Crystal & Symmetry & Theory & Result \\
\hline
BaPdSnGe$_2$ & I4mm & r²SCAN & mean atoms-in-molecules (AIM) charge on Ba 1.26 e; mean atoms-in-molecules (AIM) charge on Pd -0.69 e; mean atoms-in-molecules (AIM) charge on Sn -0.10 e; mean atoms-in-molecules (AIM) charge on Ge -0.23 e \\
rhombohedral caesium germanium bromide & R3m & r²SCAN+rVV10 & mean atoms-in-molecules (AIM) charge on Cs 0.87 e; mean atoms-in-molecules (AIM) charge on Ge 0.97 e; mean atoms-in-molecules (AIM) charge on Br -0.62 e \\
YPdSn$_2$ & P4/nmm & r²SCAN & mean atoms-in-molecules (AIM) charge on Y 1.64 e; mean atoms-in-molecules (AIM) charge on Pd -0.86 e; mean atoms-in-molecules (AIM) charge on Sn -0.39 e \\
SrCa2Ti2O7 & I4/mmm & r²SCAN & mean atoms-in-molecules (AIM) charge on Sr 1.63 e; mean atoms-in-molecules (AIM) charge on Ca 1.60 e; mean atoms-in-molecules (AIM) charge on Ti 2.33 e; mean atoms-in-molecules (AIM) charge on O -1.35 e \\
Nb2RuTe4 & C2/m & r²SCAN & mean atoms-in-molecules (AIM) charge on Ru 0.00 e; mean atoms-in-molecules (AIM) charge on Nb 1.05 e; mean atoms-in-molecules (AIM) charge on Te -0.52 e \\
K$_3$CaCe$_2$O$_6$ & C2/m & r²SCAN+U & mean atoms-in-molecules (AIM) charge on K 0.81 e; mean atoms-in-molecules (AIM) charge on Ca 1.56 e; mean atoms-in-molecules (AIM) charge on Ce 2.19 e; mean atoms-in-molecules (AIM) charge on O -1.39 e \\
Ca$_3$Pt$_2$Zn & Pnma & r²SCAN & mean atoms-in-molecules (AIM) charge on Ca 1.35 e; mean atoms-in-molecules (AIM) charge on Pt -1.96 e; mean atoms-in-molecules (AIM) charge on Zn -0.14 e \\
Mn2Pd2PtAu2 & C2/m & r²SCAN & mean atoms-in-molecules (AIM) charge on Mn 0.98 e; mean atoms-in-molecules (AIM) charge on Pd -0.27 e; mean atoms-in-molecules (AIM) charge on Pt -0.78 e; mean atoms-in-molecules (AIM) charge on Au -0.32 e \\